## Cs2ReI4Cl2 in C2/m
r2SCAN+rVV10 results
formation energy per atom: -1.15 eV per atom